Compound & Case & Method & Remark & Result \\
\hline
oxygen vacancy in amorphous In–Ge–O (In:Ge = 5:1) & averaged over 4 O sites, each coordinated by 3 In & HSE06 & a learned potential made the glass; not checked against measurements; the RPA puts such levels lower in energy; some of its traps are shallow in r2SCAN, and may ionise in a larger cell; leaves out sites that trap nothing; at some sites another trap is over 1 eV lower & (0/2+) defect level below the bottom of the conduction band -0.44 eV; position of the +2/0 charge-state transition below the conduction band bottom, once each charge state has taken any downhill hop -0.74 eV \\
N on O's site in amorphous Ga-Zn oxide (Ga:Zn = 1:2) & at an O site originally bonded to Ga at 1.89 Å, Ga at 1.95 Å, Zn at 2.09 Å, Zn at 2.15 Å & HISS & a learned potential made the glass; not checked against measurements, and a related check on crystals missed; one site in one model; may include the glass's own relaxation & (1-/1+) defect level below the bottom of the conduction band 1.36 eV; (1-/1+) defect level above the top of the valence band 2.33 eV \\
F-doped amorphous Ga-Zn-O (one F_O, Ga:Zn = 2:1) & avg. over sites & HSE06 (relaxed in HSE06) & a learned potential made the glass; not checked against measurements & (1-/1+) defect level below the bottom of the conduction band -0.24 eV \\
interstitial O in amorphous In2O3 & at a site where it rests at charge 0 as a peroxide ion, with O bonded to In at 2.15 Å, In at 2.40 Å, and O bonded to In at 2.20 Å, In at 2.23 Å, In at 2.26 Å & r²SCAN & a learned potential made the glass; not checked against measurements, and a related check on crystals missed; a single hole may be bound too weakly; one site in one model; a lower form of another sort isn't counted; the holes would rather be in the valence band & (2-/1-) defect level below the bottom of the conduction band 1.10 eV; (2-/1-) defect level above the top of the valence band -0.15 eV \\
interstitial H in amorphous In-Ti oxide (In:Ti = 5:1) & 155-atom sample no. 4 & DD-PBE0 & a learned potential made the glass; not checked against measurements & level depth E_C − ε(+1/-1) with each charge at its own most stable site (charge -1 limited to the hydride form) -0.40 eV; (+1/-1) charge transition level below the conduction band minimum, between the most stable site of each charge state -0.19 eV \\
self-trapped holes (a peroxide at charge +2) in amorphous In-Ga-Zn oxide (In:Ga:Zn = 2:3:1) & located within a few Å of an O atom contributing to the VBM, whose bonds were originally 1.90 Å to Ga, 1.96 Å to Zn and 2.09 Å to In & HSE06 & a learned potential made the glass; not checked against measurements, and a related check on crystals missed; one site in one model & (0/2+) defect level below the bottom of the conduction band 1.57 eV; (0/2+) defect level above the top of the valence band 1.26 eV \\
interstitial H in amorphous In-Ga-Mg-O with an In:Ga:Mg atomic ratio of 1:1:1 & N = 154 atoms, sample 3 & HSE06 (relaxed in HSE06) & a learned potential made the glass; not checked against measurements; the RPA puts such levels lower in energy & level depth E_C − ε(+1/-1) with each charge at its own most stable site (charge -1 limited to the hydride form) -0.52 eV; (+1/-1) charge transition level below the conduction band minimum, between the most stable site of each charge state -0.21 eV \\